Calculated properties

Formula	Space group	Case	Theory	Net moment [μB/atom]
Mn<sub>3</sub>Sb	Cmcm, no. 63	at the lattice parameters of Mn<sub>3</sub>As	DFT-r2SCAN	2.7
ZnCoRhTa	F-43m, no. 216	+2.4% (110) biaxial strain	DFT-r2SCAN	0.3
MoCuO<sub>4</sub>-III	-	+2% (001) biaxial strain	mBEEF	0.2
Al<sub>3</sub>Co<sub>4</sub>V	P4/mmm, no. 123	-	WC	0.3